Ta₂V₃Mo (space group R3̄m, No. 166) by DFT (PBEsol) -> density of states N(E) averaged over approximately E_F ± 0.4 eV 0.733 states/eV per atom
Ru₂O₅ (space group C2/c, No. 15), F_O center (site 2 of 3), site fraction 1/20 by DFT (PBEsol) -> density of states N(E) averaged over approximately E_F ± 0.4 eV 0.633 states/eV per atom
Sr₂Ni₄Ga₃Sn (space group C222, No. 21), Pb_Ga center (4-fold site), site fraction 1/9 by optB88-vdW -> density of states N(E) averaged over approximately E_F ± 0.4 eV 0.575 states/eV per atom
Y₄Rh₃Pd (space group P4/mmm, No. 123), Pd_Rh (q = 0) center (site 2 of 3), 32 atoms per supercell by r2SCAN meta-GGA -> density of states N(E) averaged over approximately E_F ± 0.4 eV 0.503 states/eV per atom
Y₂PtSi₃ (space group Fmmm, No. 69), Lu_Y center (next to 4 Pt and 8 Si), site fraction 1/8 by DFT (PBEsol) -> density of states N(E) averaged over approximately E_F ± 0.4 eV 0.352 states/eV per atom
YRhInGa4 (space group P4/mmm) by SCAN+rVV10 -> density of states N(E) averaged over approximately E_F ± 0.4 eV 0.275 states/eV per atom
TiV₅CrMo (space group Immm, No. 71) by HSE06 hybrid DFT -> density of states N(E) averaged over approximately E_F ± 0.4 eV 1.115 states/eV per atom, E_mix (ref. TiV₅Mo₂ and TiV₅Cr₂, both I4/mmm) 11.98 meV atom⁻¹
TaPt₂SSe₅ (space group Cm, No. 8), V_Pt (q = 0) center (next to 1 S and 5 Se), 36 atoms per supercell by HISS (remark: doubtful: the average over energy may be far from the value at the Fermi level itself, and can even change the other way) -> density of states N(E) averaged over approximately E_F ± 0.4 eV 0.124 states/eV per atom
Ag₂CrO₂ (space group P3̄m1, No. 164), V_Cr (q = 0) center, 35 atoms per supercell by r2SCAN+rVV10 -> density of states N(E) averaged over approximately E_F ± 0.4 eV 0.222 states/eV per atom, spin polarization around the Fermi energy 74.67 %, net μ_spin per cell 13.45 μB, largest atomic spin magnetic moment 2.058 μB
CaAu₂In₂ (space group P1̄, No. 2), Tl_In center (5-fold site), site fraction 1/12 by r2SCAN meta-GGA -> density of states N(E) averaged over approximately E_F ± 0.4 eV 0.300 states/eV per atom
TiTa2Nb3C3 (space group R3) by DFT (PBEsol) -> density of states N(E) averaged over approximately E_F ± 0.4 eV 0.568 states/eV per atom
SrPd₂GaSi (space group P4/nmm, No. 129), V_Si (q = 0) center, 40 atoms per supercell by HSE06 hybrid DFT -> density of states N(E) averaged over approximately E_F ± 0.4 eV 0.427 states/eV per atom
SrSnS₂F (space group P4/nmm, No. 129), S_Sn (q = 0) center, 40 atoms per supercell by r2SCAN+SOC -> density of states N(E) averaged over approximately E_F ± 0.4 eV 0.209 states/eV per atom
1T-niobium ditelluride, Ti_Nb center, site fraction 1/9 by r2SCAN+SOC -> density of states N(E) averaged over approximately E_F ± 0.4 eV 0.585 states/eV per atom
Si₄CGe₃ (space group P4̄m2, No. 115) by DFT (PBEsol) -> density of states N(E) averaged over approximately E_F ± 0.4 eV 0.119 states/eV per atom
RhPt2Zn4 (space group I4/mmm), neutral Pt interstitial, 28-atom cell by r2SCAN-L -> density of states N(E) averaged over approximately E_F ± 0.4 eV 0.271 states/eV per atom
PtPd₉Ag₂ (space group P4/mmm, No. 123) by HSE06 hybrid DFT -> density of states N(E) averaged over approximately E_F ± 0.4 eV 0.937 states/eV per atom
ordered Ba₀.₅Sr₀.₅PtGa (space group P3̄m1, No. 164), K_Ba center, site fraction 1/4 by r2SCAN meta-GGA -> density of states N(E) averaged over approximately E_F ± 0.4 eV 0.606 states/eV per atom
CaRuBN (space group P4/nmm, No. 129), Ir_Ru center, 25% Ir substitution by DFT-LDA -> density of states N(E) averaged over approximately E_F ± 0.4 eV 0.476 states/eV per atom
ScCoPdZn (space group F4̄3m, No. 216), Oᵢ (q = 0) center, 32 atoms per supercell by DFT (PBEsol) -> density of states N(E) averaged over approximately E_F ± 0.4 eV 0.498 states/eV per atom
CrPdAu₂ (space group P4/mmm, No. 123) by HSE06 hybrid DFT -> density of states N(E) averaged over approximately E_F ± 0.4 eV 0.320 states/eV per atom, spin polarization around the Fermi energy 55.59 %, arithmetic mean of the Voigt and Reuss shear moduli 46.36 GPa, E_VRH 124.9 GPa, C11 177.0 GPa, C12 115.8 GPa
Pd₃NiCu₂ (space group P4/mmm, No. 123), Nᵢ (q = 0) center, 24 atoms per supercell by DFT (PBEsol) -> density of states N(E) averaged over approximately E_F ± 0.4 eV 0.853 states/eV per atom, spin polarization around the Fermi energy -22.84 %, net μ_spin per cell 2.365 μB, largest atomic spin magnetic moment 0.775 μB
Sc₃SnO (space group C2/m, No. 12), Mn_Sn center, site fraction 1/6 by DFT (PBEsol) -> density of states N(E) averaged over approximately E_F ± 0.4 eV 0.757 states/eV per atom, spin polarization around the Fermi energy -5.62 %, net μ_spin per cell 0.453 μB, largest atomic spin magnetic moment 2.519 μB
Zr8Ge2C3N3 (space group P-3m1), neutral C-on-N antisite (site 1 of 2), 48-atom cell by r2SCAN meta-GGA -> density of states N(E) averaged over approximately E_F ± 0.4 eV 0.280 states/eV per atom